single Pt_Al defect 2.8 Å beneath the Al-terminated RuAl(100) surface by rev-vdW-DF2 → height h of Pt above the top atoms of the bare surface -2.79 angstrom, Pt displacement from the ideal lattice site 0.02 angstrom, distance from the platinum atom to its nearest ruthenium neighbor 2.62 angstrom, distance from the platinum atom to its nearest aluminum neighbor 2.82 angstrom, q_Bader(Pt) -0.66 e, largest host-lattice atomic displacement u_max 0.05 angstrom
Pt-substituted tetragonal MoSi2(110) (one Mo site, 0.1 Å below the Mo/Si-terminated surface) by rev-vdW-DF2 → height h of Pt above the top atoms of the bare surface -0.29 angstrom, Pt displacement from the ideal lattice site 0.19 angstrom, distance from the platinum atom to its nearest silicon neighbor 2.46 angstrom, q_Bader(Pt) -1.36 e, largest host-lattice atomic displacement u_max 0.11 angstrom
Si-terminated tetragonal WSi2(112) surface with one Si atom at 2.5 Å depth replaced by Pt by rev-vdW-DF2 (remark: metastable, as a structure with a displaced host atom lies over 1 eV lower) → height h of Pt above the top atoms of the bare surface -2.29 angstrom, Pt displacement from the ideal lattice site 0.28 angstrom, distance from the platinum atom to its nearest silicon neighbor 2.45 angstrom, distance from the platinum atom to its nearest tungsten neighbor 2.63 angstrom, q_Bader(Pt) -1.17 e, largest host-lattice atomic displacement u_max 0.57 angstrom
substitutional Pt at a top-layer Si site of the Si-terminated TaSi2(10-12) surface by rev-vdW-DF2 → height h of Pt above the top atoms of the bare surface 0.21 angstrom, Pt displacement from the ideal lattice site 0.24 angstrom, distance from the platinum atom to its nearest tantalum neighbor 2.66 angstrom, distance from the platinum atom to its nearest silicon neighbor 2.67 angstrom, q_Bader(Pt) -0.90 e, largest host-lattice atomic displacement u_max 0.10 angstrom
Pt-doped Nb(110) (one substitutional dopant, site 4.6 Å below the surface) by rev-vdW-DF2 → height h of Pt above the top atoms of the bare surface -4.59 angstrom, Pt displacement from the ideal lattice site 0.02 angstrom, distance from the platinum atom to its nearest niobium neighbor 2.84 angstrom, q_Bader(Pt) -1.66 e, largest host-lattice atomic displacement u_max 0.05 angstrom
Pt in place of one Ni atom 3.8 Å below the Si-terminated NiSi2(111) surface by rev-vdW-DF2 → height h of Pt above the top atoms of the bare surface -3.75 angstrom, Pt displacement from the ideal lattice site 0.06 angstrom, distance from the platinum atom to its nearest silicon neighbor 2.46 angstrom, q_Bader(Pt) -1.99 e, largest host-lattice atomic displacement u_max 0.20 angstrom
Pt_Si in C54-TiSi2(131) (Si/Ti termination, site depth 2.8 Å), axes a < b < c by rev-vdW-DF2 → height h of Pt above the top atoms of the bare surface -2.76 angstrom, Pt displacement from the ideal lattice site 0.08 angstrom, distance from the platinum atom to its nearest silicon neighbor 2.51 angstrom, distance from the platinum atom to its nearest titanium neighbor 2.66 angstrom, q_Bader(Pt) -1.40 e, largest host-lattice atomic displacement u_max 0.15 angstrom
Pt-doped Cu(100) (one substitutional dopant, site 3.6 Å below the surface) by rev-vdW-DF2 → height h of Pt above the top atoms of the bare surface -3.53 angstrom, Pt displacement from the ideal lattice site 0.03 angstrom, distance from the platinum atom to its nearest copper neighbor 2.59 angstrom, q_Bader(Pt) -0.64 e, largest host-lattice atomic displacement u_max 0.08 angstrom